Simulation summary

When the transition state of the gas-phase addition W((CH3)3CN)2(N(CH3)2)2 + HCl → W((CH3)3CNH)((CH3)3CN)(N(CH3)2)2Cl (singlet PES) is calculated with ωB97X-D3(BJ), the magnitude of the imaginary vibrational frequency is 729 cm⁻¹ and the net charge of the first reactant fragment from Hirshfeld population analysis is 0.23 e.
When *HCHO → *HCO + *H on PF<sub>3</sub>*-precovered Rh(111), 3.0 PF<sub>3</sub>* nm⁻² (in-plane cell area 1.01 nm²) is calculated with harmonic transition-state theory on rev-vdW-DF2 (remark: this method missed its lab check on clean surfaces' barriers), the log10 of the rate constant of the forward reaction in s⁻¹ at 200 °C is 12.8, the log10 of the rate constant of the forward reaction in s⁻¹ at 300 °C is 12.9, the log10 of the rate constant of the forward reaction in s⁻¹ at 400 °C is 12.9 and the log10 of the reverse rate constant in s⁻¹ at 300 °C, per site at unit coverages is 7.1.
We ran HSE06 on r²SCAN geometries on an O atom (bonded to 2 Ga at 1.79 Å) in amorphous Ga-Zn oxide (Ga:Zn = 2:1) (defect-free, quenched sample 7) (remark: such values missed their lab check; a learned potential made the glass) and found that its C_Q(¹⁷O) is -5.40 MHz.
We ran PBE0-D3(BJ)//ωB97X-D3(BJ) on the gas-phase formation of AlH<sub>3</sub> and SiH<sub>3</sub>Cl from AlH<sub>2</sub>Cl and SiH<sub>4</sub> via ligand exchange (remark: not checked against measurements; the saddle lies below the separated products) and found that its singlet TS enthalpy relative to isolated reactants (T = 298 K) is 64.6 kJ mol⁻¹.
We ran HSE06 on substitutional P on the N site next to substitutional F on the N site in wurtzite GaN (charge +1, spin 1/2, about C1 symmetry, nucleus: Ga with 4 N at 1.94 to 1.95 Å, 3.14 Å from the atom with the most spin) (remark: this charge is never the stable one; the isotropic part lacks core polarization) and found that its principal value of A(⁶⁹Ga) closest to zero is 45.8 MHz, its ⁶⁹Ga A-tensor eigenvalue of intermediate magnitude is 46.4 MHz and its largest-magnitude principal value of the ⁶⁹Ga hyperfine tensor is 55.6 MHz.
We ran optB88-vdW//rev-vdW-DF2 on the SiH<sub>3</sub>CH<sub>3</sub>* → SiH<sub>2</sub>CH<sub>3</sub>* + H* step on CoSi<sub>2</sub>(111) with Si termination and 4.0 Cp per nm² preadsorbed (in-plane cell area 1.49 nm²) (remark: the same calculation in rev-vdW-DF2 missed its lab check on clean surfaces' barriers; the layer has a lower arrangement that the search missed; the barrier may be too high, as the path starts above the reactants' lowest state; the saddle is mainly another motion than the bond's breaking) and found that its activation energy from the adsorbed reactant is 1.34 eV and its transition-state energy relative to the gas-phase reactant is 0.87 eV.
When *CH<sub>3</sub>CH<sub>2</sub>OH → *CH<sub>3</sub>CH<sub>2</sub>O + *H on CH<sub>2</sub>CHCH<sub>2</sub>*-precovered Ru(0001), 2.9 CH<sub>2</sub>CHCH<sub>2</sub>* nm⁻² (in-plane cell area 1.02 nm²) is calculated with RPBE//rev-vdW-DF2 (remark: not checked against measurements), the ΔE<sub>rxn</sub> (species adsorbed separately) is -0.38 eV.
We ran HSE06-D3(BJ)//r²SCAN+rVV10 on the reaction Cu(acnac)* → Cu vacancy + Cu(acnac)(g) (acnac = 4-iminopent-2-en-2-olate) at a top Cu atom (originally bonded to 3 Cl) on CuCl(110) (surface area of 1.60 nm² per cell) (remark: not checked against measurements; the whole slab distorted, so it may not be the real surface) and found that its desorption energy of the etching product is 2.51 eV.
When Na solute in NbSi<sub>2</sub> (No. 180) (chemical-potential range limited by precipitation of the pure elements or by vacancies forming spontaneously, without other compounds as competing phases) is calculated with PBEsol on r²SCAN geometries (remark: not checked against measurements), the activation energy for interstitial diffusion at equilibrium under Nb-rich conditions, referenced to the most stable site is 4.39 eV and the activation energy for interstitial diffusion at equilibrium under Si-rich conditions, referenced to the most stable site is 4.75 eV.
When an O atom (bonded to 4 Zn; 3.04 Å from the defect) at an O vacancy holding two H (charge 0; as two H on metals; the missing O was bonded to 1 In and 3 Zn; nearest metals In at 2.0 Å, Zn at 2.1 Å, Zn at 2.1 Å, Zn at 2.3 Å and In at 3.3 Å) in amorphous In-Zn mixed oxide with a molar In-to-Zn ratio of 1:3 is calculated with r²SCAN (remark: such values missed their lab check; a learned potential made the glass), the C_Q(¹⁷O) is 2.30 MHz and the η (EFG) is 0.62.
We ran PBEsol ΔSCF on r²SCAN+rVV10 geometries on an O atom (bonded to 3 Ir of the surface) of the adsorbed product of the step OH* → O* + H* (earlier: OH is adsorbed alone) on bare Ir(111) surface (surface concentration Γ = 0.98 nm⁻²) (remark: the product may have lower forms) and found that its O 1s core-level binding energy relative to E<sub>F</sub> (calibrated against one experimental peak) is 530.49 eV.
We ran TASK on r²SCAN geometries on ZnO:Nb (P6₃mc) with [Nb] = 5.9×10²⁰ cm⁻³ (1.39% of Zn sites) (periodic neutral doping, host r2SCAN lattice, single mirror plane at the site, without spin-orbit coupling) (remark: not checked against measurements; another form is close in energy, and other methods may prefer it) and found that its CBM weight on Nb is 0.6 % and its minority-minus-majority spin splitting of the conduction band minimum (CBM) is 0.022 eV.
When amorphous Mo48Si12O40 (melt-quenched) is calculated with PBEsol (remark: its elements have begun to separate, so it may depend on the cell's size; a learned potential made the glass), the mass density is 7.06 g/cm³.
We ran r²SCAN on Si at the coincidence interface of Mo(110) with N-terminated WC-type TaN(0001) (substituting for Mo 3.1 Å from the interface plane, one solute atom per 1.05 nm², matched at 15:14 surface cells, rotated by 0.4°, TaN strained by 1.4% and -0.7%) (remark: not checked against measurements; an idealized interface, with no sites tried inside the TaN) and found that its solute binding energy relative to a substitutional site in bulk Mo, negative if bound is -0.29 eV.
We ran PBE0-D3(BJ)/SMD//B3LYP-D4 on the splitting of GeH<sub>2</sub>(OH)-SiH<sub>3</sub> (model cluster for SiGe) at its Ge–Si bond by the OH⁻ anion together with the N(CH<sub>3</sub>)<sub>4</sub>⁺ cation in aqueous medium (1 mol dm⁻³ preassociated etchant, 3 further water molecules treated explicitly, direct adduct-free route, not the lowest-lying one located) (remark: this method missed its lab check; ωB97M-V's barriers for Ge and SiGe are far above those from measured etch rates) and found that its largest free energy barrier at 25 °C measured from the reactants or any preceding minimum is 90.6 kJ mol⁻¹.
We ran RPBE//r²SCAN+rVV10 on the reaction SiH3* → SiH2* + H* (further dissociation; following SiH4 → SiH3* + H*; the grafted Si is bonded to three Cu of the surface) on pristine Cu(111) surface (A = 0.88 nm² per surface cell) (remark: not checked against measurements) and found that its barrier height is 0.50 eV and its reverse reaction barrier is 0.14 eV.